r2SCAN run on WVTa2 (Fm-3m) finished: magnetic moment per atom = 0.00 μB/atom
r2SCAN+U run on V5MgO10 (P1) finished: magnetic moment per atom = 0.44 μB/atom
r2SCAN+U+rVV10 run on CrTlK2Cl8 (P2/m) finished: magnetic moment per atom = 0.25 μB/atom
r2SCAN run on HfSc2Y (R3m) finished: magnetic moment per atom = 0.00 μB/atom